Simulation summary

Compound  Space group  System  Method  Remark  Result
cobalt metal  #225  unsupported 0.52-nm-thick nanosheet with (100) faces, made, 3 monolayers  RPBE on rescaled PBEsol geometries  not checked against measurements  excess energy over the bulk crystal (0 K) 0.589 eV/atom; excess energy per nominal surface area (0 K) 2.25 J/m²
the reaction SiFI* → SiF* + I* on Si/Ti-terminated C54-TiSi2(131) (axes a < b < c)  -  -  RPBE//rev-vdW-DF2  no saddle was found on the path  energy of the proposed path's top above the adsorbed reactant 0.07 eV
Os2Al3  #139  anti-site disordering, long-range order parameter 0.75, where 1 is ordered and 0 random, begun with parallel moments  LDA on PBEsol geometries  -  mean size of an atom's magnetic moment 0.01 μB; largest size of an atom's magnetic moment 0.74 μB
amorphous Si4O5N2  -  reaction Si-O + HF → Si-F + H-O of one molecule with one Si-O bond, at one 1.62 Å bond picked as typical, with the attacked Si bonded to 4 O, and the leaving O to 2 Si at an angle of 131° to the bond  r2SCAN+rVV10  a learned potential made the glass  zero-point correction to the energy of the molecule beside the bond before it reacts (relative to the free gas and the empty glass) 0.06 eV; zero-point correction to the transition-state energy (relative to the free gas and the empty glass) 0.03 eV; zero-point correction to the reaction energy (from the free gas and the empty glass) 0.11 eV
an SnS-type monolayer of GeS  -  at +2% strain along the zigzag axis with the other axis held, relaxed from a polar start  PBEsol with spin-orbit coupling  not checked against measurements  valence band maximum relative to the vacuum above (at 0.75 of the way from Γ to X) -4.785 eV; conduction band minimum relative to the vacuum above (at 0.80 of the way from Γ to X) -3.342 eV
unsupported (001) nanosheet comprising 6 cationic layers of orthorhombic Pca21-ZrO2  -  1 HF added per 27 Å² cell on each of the two surfaces, polar c axis, (+) and (−) faces those of the as-cut slab  r2SCAN+rVV10  not checked against measurements; the film left that phase as it relaxed, and what it became depends on the search  mean bond length of F bound to 2 cations (at the polarization's positive face) 2.14 Å; mean Bader charge of F bound to 2 cations (at the polarization's positive face) -0.77 e; mean bond length of O bound to 2 cations (at the polarization's positive face) 2.00 Å; mean Bader charge of O bound to 2 cations (at the polarization's positive face) -1.25 e; mean bond length of O bound to 3 cations (at the polarization's positive face) 2.10 Å; mean Bader charge of O bound to 3 cations (at the polarization's positive face) -1.32 e
amorphous In-Ga-Zn oxide (In:Ga:Zn = 4:2:3)  -  O atom (neighbours Ga at 1.94 Å (which has 4 O), In at 2.14 Å (5 O), In at 2.16 Å (6 O), In at 2.25 Å (6 O); 3.78 Å from the defect) at interstitial H (charge -1; as H on metal; nearest metals In at 1.9 Å, Ga at 2.0 Å, Ga at 2.1 Å, Ga at 2.8 Å and Zn at 3.4 Å)  HSE06 on r2SCAN geometries  such values missed their lab check; a learned potential made the glass; usually not the lowest form at this charge  quadrupole coupling C_Q of ¹⁷O 3.73 MHz; field-gradient asymmetry η 0.17
Al(N(CH3)2)2(EtCp) adsorbed on Al/Ir-terminated IrAl(110)  -  -  rev-vdW-DF2  -  Al-C bond length within the adsorbate 2.18 Å; longest Al-N bond length within the adsorbate 1.95 Å; longest C-N bond length within the adsorbate 1.48 Å
shorted MIM capacitor with a wurtzite Al0.67Sc0.33N(0001) dielectric and Al(111) electrodes  -  MFM stack with abrupt interfaces, single-domain FE of 10 cation layers, lower-fraction cation in ordered zigzag chains, FCC aluminum strained to the FE lattice  LDA on r2SCAN+rVV10 geometries  the same calculation in HSE06 missed its lab check; an electrode reconstructed  electron barrier (interface that the polarization points away from) 0.67 eV; electron barrier (interface that the polarization points toward) 0.79 eV; hole barrier (interface that the polarization points away from) 2.14 eV; hole barrier (interface that the polarization points toward) 2.02 eV
gaseous Mo(NMe2)2⁺  -  cation of: bis(dimethylamido)molybdenum  ωB97M-V//ωB97X-D3(BJ)  -  ground-state spin multiplicity 4
overlayer of C atoms on TiSi(210) (Si termination, b < c < a)  -  simulation cell of 0.97 nm² in the surface plane  rev-vdW-DF2  the surface itself rearranges  work function (4.1 per nm²) 4.55 eV; mean Bader charge per adsorbate (4.1 per nm²) -2.14 e; work function (6.2 per nm²) 4.77 eV; mean Bader charge per adsorbate (6.2 per nm²) -2.19 e; work function (8.2 per nm²) 4.82 eV; mean Bader charge per adsorbate (8.2 per nm²) -2.07 e
Ne–Au pair (neutral atoms, isolated)  -  lowest state found, impact parameter b = 0, vs. Ecm  scalar-relativistic ωB97M-V  not checked against measurements  distance of closest approach (at 1 eV) 2.086 Å; distance of closest approach (at 3 eV) 1.792 Å; distance of closest approach (at 10 eV) 1.499 Å; distance of closest approach (at 30 eV) 1.253 Å; distance of closest approach (at 100 eV) 0.985 Å; distance of closest approach (at 300 eV) 0.750 Å
the gas-phase reaction Ta(NEt2)5 → Ta(NHEt)(NEt2)4 + C2H4  -  -  ωB97M-V//PBE0-D3(BJ)  not checked against measurements  activation enthalpy at 298 K (one step) 288.3 kJ/mol; Gibbs energy of activation at 298 K and 1 bar (one step) 290 kJ/mol; Gibbs energy of activation at 500 K and 1 bar (one step) 291 kJ/mol; Gibbs energy of activation at 700 K and 1 bar (one step) 291 kJ/mol
amorphous 1:4:1 indium-gallium-zinc oxide  -  Ga atom (neighbours O at 1.87, 1.88, 1.91 and 1.93 Å; nearest metal In at 2.76 Å; 2.37 Å from the defect) at an O vacancy (charge +1; the missing O was bonded to 1 In, 2 Ga and 1 Zn; nearest metals In at 2.1 Å, Ga at 2.4 Å, Zn at 2.6 Å, Ga at 2.8 Å and Zn at 3.2 Å)  LAK on r2SCAN geometries  not checked against measurements; a learned potential made the glass; the isotropic part lacks core polarization; this form is never the stable one in HSE06  isotropic ⁶⁹Ga hyperfine coupling 321 MHz; principal ⁶⁹Ga hyperfine value (smallest in size) 293 MHz; principal ⁶⁹Ga hyperfine value (middle in size) 299 MHz; principal ⁶⁹Ga hyperfine value (largest in size) 371 MHz
Si(100)-(2×1)-H phase with all dimers doubly occupied as H–Si–Si–H  -  gain peak (mostly the Si-H stretch of SiH bonded to three Si) in the infrared difference spectrum (after less before, reacting groups only, field normal to the surface, 20 cm-1 line width) of the step Si-H* + SiCl4 → Si-SiCl3* + HCl, lateral cell size 1.2 nm²  r2SCAN+rVV10  not checked against measurements; this method's intensities are noisy on Si and Ge, and weak ones by twofold or more; the product may have lower forms  infrared intensity gained (per cell, as that of one line of the same height) 20 km/mol
zinc blende Si0.5Ge0.5  -  V_Si–B_Si pair, ordered alloy, charge state 0, S = 1/2, approximately Cs symmetry  HSE06 hybrid DFT  -  net spin on all the B atoms 0.01 electrons; net spin on all the Ge atoms 0.71 electrons; net spin on all the Si atoms 0.28 electrons
interstitial N at the Σ3 (111)[1-10] symmetric tilt grain boundary in CsCl-type NiAl  -  one solute atom per 0.57 nm²  r2SCAN meta-GGA  not checked against measurements  Rice-Wang change in the work of separation per solute atom (negative if embrittling) (solute at its most stable site on either fracture surface) -0.63 eV; change in the work of separation per area (solute at its most stable site on either fracture surface) -0.18 J/m²; free-surface segregation energy from an interstitial site in bulk NiAl (negative if bound) (solute at its most stable site on either fracture surface) -1.85 eV
freestanding (010)-oriented nonpolar Pbcn HfO2 thin film with a thickness of 4 cation layers  -  indices in the a, b, c = 4.9, 5.7, 5.2 Å setting, adsorbate-free  HSE06 on r2SCAN+rVV10 geometries  not checked against measurements; the k-mesh can miss a band edge  ionisation energy (mean of both faces) 8.03 eV; electron affinity (mean of both faces) 2.29 eV; calculated band gap (counting any surface states) 5.75 eV
H on N's site in free-standing monolayer h-BN  -  -  r2SCAN+rVV10 + spin-orbit coupling  the conduction band edge is a weakly bound state; such values missed their lab check  transition level below conduction band (+2/+1) 6.23 eV; transition level below conduction band (+1/0) 5.39 eV; transition level below conduction band (0/-1) 0.35 eV
4H-carborundum  -  O_i–V_Si pair, 4H polytype, charge -1, spin 1/2, on the hexagonal site of Si, about Cs symmetry, nucleus: O with 2 C at 1.51 Å, part of the defect, 2.38 Å from the atom with the most spin  DD-PBE0 on HSE06 geometries  -  isotropic ¹⁷O hyperfine coupling a -88.8 MHz; axial ¹⁷O hyperfine coupling b (A∥ = a + 2b) -6.10 MHz; quadrupole coupling eQVzz/h of ¹⁷O -12.8 MHz; net spin on the atom (in its Voronoi cell) 0.050 electrons
amorphous InGaZnO4 with a low mass density of 5.24 g cm⁻³  -  In atom (bonded to 6 O at 2.05 to 2.41 Å), pristine structure from quench run 3  r2SCAN with semicore states  such values missed their lab check, which had only other elements; a learned potential made the glass  quadrupole coupling C_Q of ¹¹⁵In 255 MHz
W in place of Ti at the 180° domain wall on (100) in tetragonal PbTiO3  -  with a and b clamped to SrTiO3, charge +2, defect at (0.5, 0.5, 0.5) of the non-polar parent's cell, one defect per 65 Å² of wall, wall moving held flat  LDA on r2SCAN+rVV10 geometries  not checked against measurements; uncorrected for its images' field, which can attract the wall; may not be converged with the cell's length  barrier for the wall to step through the defect (easier direction) 0.413 eV; barrier for the wall to step through the defect (harder direction) 0.414 eV; highest overall climb for the wall to pass the defect (easier direction) 0.421 eV; highest overall climb for the wall to pass the defect (harder direction) 0.422 eV
Al/Rh-terminated RhAl(110) with adsorbed cyclo-CH2CH2CH2CH2CH2  -  -  rev-vdW-DF2  this method missed its lab check on binding energies  harmonic free energy of adsorption at 10 Pa (200 °C) 0.58 eV; harmonic free energy of adsorption at 10 Pa (300 °C) 0.83 eV; harmonic free energy of adsorption at 10 Pa (400 °C) 1.07 eV
oxygen vacancy near the a-HfO2/a-InGaZn4O7 interface  -  0.8 Å into the amorphous HfO2 from interface 2, total charge 0, reaction: the O vacancy + H2 → 2 H on its cations  RPBE + transition-state theory with a kT/h prefactor  one path at one site in one model; not checked against measurements  log10 of the zero-point-corrected reverse rate per second (at 125 °C) 8.9; log10 of the zero-point-corrected reverse rate per second (at 400 °C) 10.8
bare (0001)-oriented ruthenium surface  -  ordered monolayer of the phosphonic acid C10H6F17O3P (R-PO(OH)2 → RPO3* + H2, R = 1H,1H,2H,2H-perfluorodecyl), surface density 3.17 molecules per nm², 2 in each cell  optB88-vdW on rev-vdW-DF2 geometries  this kind of calculation missed its lab check; such changes were mostly too negative; noisy by about 0.05 eV  change in work function on coating 0.87 eV
amorphous 1:3:2 indium-gallium-zinc oxide  -  In atom (with a share of the trapped electrons; neighbours O at 2.19, 2.23, 2.35, 2.45 and 2.55 Å; nearest metal Zn at 2.72 Å; 2.04 Å from the defect) at an O vacancy (charge 0; the missing O was bonded to 1 In, 1 Ga and 1 Zn; nearest metals Zn at 1.7 Å, In at 2.0 Å, Ga at 2.6 Å, Zn at 3.2 Å and Ga at 3.6 Å)  r2SCAN meta-GGA  not checked against measurements; a learned potential made the glass; with the core hole its sign may differ  initial-state In 1s binding-energy shift (relative to its element's mean in the defect-free film) 0.01 eV; initial-state In 1s binding-energy shift (relative to the same atom without the defect) 0.04 eV
initially bare Cu(111), after adsorbing 9.1 Cl per nm²  -  0.66 nm² cell  r2SCAN+rVV10  from a provisional projection  mean ICOHP of the intact back bonds to Cu before the modification (surface Cu bonded to 1 Cl of the added atoms) -0.86 eV; mean ICOHP of the intact back bonds to Cu after the modification (surface Cu bonded to 1 Cl of the added atoms) -0.83 eV
amorphous In-Ga-Zn oxide (In:Ga:Zn = 2:1:2)  -  O atom (neighbours Ga at 1.81 Å (which has 4 O), In at 2.11 Å (5 O), In at 2.16 Å (5 O); 2.63 Å from the defect) at interstitial H (charge -1; as H on metal; nearest metals In at 1.8 Å, In at 2.0 Å, In at 3.0 Å, Ga at 3.0 Å and Zn at 3.2 Å)  LAK on r2SCAN geometries  such values missed their lab check; a learned potential made the glass; usually not the lowest form at this charge  quadrupole coupling C_Q of ¹⁷O 3.81 MHz; field-gradient asymmetry η 0.51
a shorted capacitor of wurtzite GaN (0001) between Zr-ended ZrB2(0001) electrodes  -  8 cation planes thick, AlB2-type ZrB2 strained to fit the film, abrupt single-domain model  RPBE on r2SCAN+rVV10 geometries  not checked against measurements; carriers spilled into the film in r2SCAN+rVV10, so barriers and fields reflect a pinned band edge, not the interface  out-of-plane electric field in the film (negative if it opposes the polarization) 8.0 MV/cm
gas-phase dissociative electron attachment e⁻ + MgH(iPr) → MgH⁻ + iPr  -  -  ωB97M-V//ωB97X-D3(BJ)  not checked against measurements  thermochemical threshold energy at 0 K 1.38 eV
a-GaZnO (Ga:Zn = 1:5)  -  Ga atom (neighbours O at 1.77, 1.78 and 1.79 Å; nearest metal Zn at 3.07 Å; 2.04 Å from the defect) at an O vacancy (charge +2; the missing O was bonded to 1 Ga and 2 Zn; nearest metals Zn at 2.0 Å, Ga at 2.0 Å, Zn at 2.5 Å, Zn at 3.2 Å and Ga at 3.2 Å)  r2SCAN meta-GGA  such values missed their lab check; a learned potential made the glass  quadrupole coupling C_Q of ⁷¹Ga 62.4 MHz; field-gradient asymmetry η 0.05
amorphous In-Ga-Zn oxide (In:Ga:Zn = 1:1:4)  -  Ga atom (with a share of the trapped electrons; neighbours O at 1.86, 1.88 and 1.93 Å; nearest metal Zn at 2.65 Å; 1.47 Å from the defect) at an O vacancy (charge 0; the missing O was bonded to 1 Ga and 2 Zn; nearest metals Ga at 1.5 Å, Zn at 1.7 Å, Zn at 1.7 Å, Zn at 3.4 Å and Zn at 3.4 Å)  r2SCAN meta-GGA  not checked against measurements; a learned potential made the glass; with the core hole its sign may differ  initial-state Ga 1s binding-energy shift (relative to its element's mean in the defect-free film) 0.53 eV; initial-state Ga 1s binding-energy shift (relative to the same atom without the defect) 0.46 eV